[dielectric-dependent range-separated hybrid r²SCAN] W on S's site in free-standing monolayer 2H-WS2 (remark: such values missed their lab check): transition level above valence band (+1/0) = 1.15 eV, transition level below conduction band (+1/0) = 1.78 eV, transition level relative to the vacuum level (+1/0) = -5.28 eV, transition level above valence band (0/-1) = 2.25 eV, transition level below conduction band (0/-1) = 0.68 eV, transition level relative to the vacuum level (0/-1) = -4.18 eV